r2SCAN gives Y5P4S in I4/m a 4d orbital population per Y atom (occupied states) of 2.0, a 3p orbital population per P atom (occupied states) of 4.0, a centroid of the occupied P 3p PDOS (E_F = 0) of -2.97 eV, a 3p orbital population per S atom (occupied states) of 4.7 and a centroid of the occupied S 3p PDOS (E_F = 0) of -4.80 eV.
r2SCAN gives TlCaHfF7 in Cmcm a mean atoms-in-molecules (AIM) basin volume for Tl of 31.3 Å³, a mean atoms-in-molecules (AIM) basin volume for Ca of 11.3 Å³, a mean atoms-in-molecules (AIM) basin volume for Hf of 9.4 Å³ and a mean atoms-in-molecules (AIM) basin volume for F of 15.5 Å³.
r2SCAN predicts that Mo3CoB3 in Cmcm has a modulus of elasticity in shear of 208 GPa, a Young's modulus E of 516 GPa, a negative ratio of transverse to axial strain of 0.24, a density of 8.84 g/cm³, an incompressibility K of 328 GPa and a universal anisotropic index of 0.09.
r2SCAN+rVV10 predicts that cubic Ir2AuTe4 in #227 has a plasma frequency ω_p of 2.55 eV, an rms band velocity at the Fermi level of 3.55 ×10⁵ m/s and a product of electrical resistivity ρ and carrier mean free path λ of 28.8 ×10⁻¹⁶ Ω m².
r2SCAN gives BaScSe2F in P4/mmm a band-gap shift per unit pressure of -10.0 meV/GPa, a calculated band-gap deformation potential dE_g/d ln V of 0.66 eV, a calculated rate of change of the minimum vertical gap with the natural logarithm of volume of -0.03 eV and an incompressibility K of 66.2 GPa.
r2SCAN predicts that C14 TaCo2 in P63/mmc has a magnetisation μ_0M of 0.96 T and a spin polarization at the Fermi level of 10 %.
r2SCAN+rVV10 shifted to the HSE06 gap gives monoclinic C12H8N2O6U in #9 an energy at which direct absorption first reaches 1 per micrometre of 4.11 eV, a calculated onset energy in excess of the band gap E_g of 0.03 eV, an energy at which direct absorption first reaches 10 per micrometre of 4.98 eV, an α at 589 nm (direct transitions only) of 0.00 per μm and a theoretical maximum power conversion efficiency of a 0.5 μm thick solar cell from direct absorption of 0.0 %.
r2SCAN+U predicts that ZnCoF5 in C2/c has a mean local plus induced spin moment per Co atom of 4 Bohr magnetons.
r2SCAN gives LaSc5Ru6 in Immm an unscreened Drude plasma energy of 4.26 eV, a minimum unscreened plasma energy over polarizations of 3.38 eV, an energy of the lowest-lying plasmon of 11.61 eV, a solar-weighted absorptance of an optically thick sample of 41 %, a luminous transmittance of a 10 nm thick film of 29 % and a width of the hyperbolic frequency range of 0.00 eV.
r2SCAN predicts that orthorhombic Fe5Sc2C4 in #69 has a magnetisation μ_0M of 0.38 T and a spin polarization at the Fermi level of -7 %.
r2SCAN predicts that monoclinic Ag3In2P3O12 in #15 has a 4d orbital population per Ag atom (occupied states) of 9.9, a silver 4d band centre (filled states only, valence band top at zero) of -1.54 eV, a 5s orbital population per In atom (occupied states) of 0.5, an indium 5s band centre (filled states only, valence band top at zero) of -7.64 eV, a 5p orbital population per In atom (occupied states) of 0.8 and an indium 5p band centre (filled states only, valence band top at zero) of -6.14 eV.
r2SCAN gives rhombohedral CuAsO3 in #148 a Cu-3d N(E_F) per eV per Cu atom of 0.38, an As-4s N(E_F) per eV per As atom of 0.001, an As-4p N(E_F) per eV per As atom of 0.001 and an O-2p N(E_F) per eV per O atom of 0.017.
r2SCAN predicts that cubic neodymium hexaboride in #221 has an imaginary dielectric function ε_2 (interband only) at 3 eV of 5.4 and an imaginary dielectric function ε_2 (interband only) at 5 eV of 9.0.
r2SCAN gives orthorhombic MgAcON in #29 a V/N of 16.6 A^3/atom.
r2SCAN+rVV10 shifted to the HSE06 gap gives orthorhombic Mn3Fr2S4 in #72 an energy at which direct absorption first reaches 1 per micrometre of 3.60 eV, a calculated onset energy in excess of the band gap E_g of 0.14 eV, an energy at which direct absorption first reaches 10 per micrometre of 4.04 eV, an α at 589 nm (direct transitions only) of 0.00 per μm and a theoretical maximum power conversion efficiency of a 0.5 μm thick solar cell from direct absorption of 1.0 %.
r2SCAN gives Mn2RuPt9 in P4/mmm a mean atoms-in-molecules (AIM) basin volume for Mn of 9.6 Å³, a mean atoms-in-molecules (AIM) basin volume for Ru of 13.2 Å³ and a mean atoms-in-molecules (AIM) basin volume for Pt of 16.5 Å³.
r2SCAN gives hexagonal Al6Pt4La in #187 an unscreened Drude plasma energy of 4.70 eV, a minimum unscreened plasma energy over polarizations of 3.80 eV, an energy of the lowest-lying plasmon of 16.19 eV, a plasmonic FOM (−Re ε/Im ε) at 633 nm of 0.29, a solar-weighted absorptance of an optically thick sample of 38 % and a luminous transmittance of a 10 nm thick film of 32 %.
r2SCAN gives tetragonal Zn3Pt4ScSr2 in #115 a ρλ along the worst axis of 18.7 ×10⁻¹⁶ Ω m².
r2SCAN predicts that tetragonal Lu2Ba3O5S in #123 has an average Ba Bader charge of 1.51 e, an average Lu Bader charge of 2.11 e, an average O Bader charge of -1.45 e and an average S Bader charge of -1.49 e.
r2SCAN predicts that Ca2BiTaO6 in P21/m has a 2p orbital population per O atom (occupied states) of 5.1 and an oxygen 2p band centre (filled states only, valence band top at zero) of -3.79 eV.
r2SCAN+rVV10 gives the 121Sb Mössbauer spectrum of orthorhombic Ba3Sb2O in #63 a Sb isomer shift relative to InSb of 0.55 mm/s, a Sb quadrupole interaction eQV_zz of -18.88 mm/s, a V_zz(Sb) of 43.1 ×10²¹ V/m² and a η_Q(Sb) of 0.09.
r2SCAN gives hexagonal Pt9Sc5Si7 in #174 an E_f of -1.19 eV atom⁻¹.
r2SCAN gives eta-Fe2W4C a plasma frequency ω_p of 3.06 eV, an rms band velocity at the Fermi level of 2.89 ×10⁵ m/s, a product of electrical resistivity ρ and carrier mean free path λ of 17.6 ×10⁻¹⁶ Ω m² and a charge-current spin polarization P_j of 40 %.
r2SCAN+rVV10 gives Ga2SnBi2 in P4/mbm a V_zz(Ga) of -4.91 ×10²¹ V/m², a η_Q(Ga) of 0.58, a Ga quadrupolar coupling constant C_Q (absolute value) of 20.3 MHz, a Ga NQR frequency ν_NQR (highest line) of 10.7 MHz, a V_zz(Sn) of -7.27 ×10²¹ V/m² and a η_Q(Sn) of 0.00.